Simulation summary

| formula | symmetry | case | theory | remark | result |
|---|---|---|---|---|---|
| Bi4Te3SeS2 | Cm, #8 | - | DFT (LDA) | doubtful: the gap is so narrow that the bands may be inverted | electron effective mass 0.10 m0 |
| HfNb2Al2 | P4/mbm, #127 | Ge-on-Al substitution, 1 in 12 | DFT-r2SCAN | - | a 7.176 Å; lattice constant c 3.450 Å; doped-site bond distance d_avg, averaged over the 9 nearest neighbours 2.712 Å; lattice volume change on a per-atom basis -0.396 % |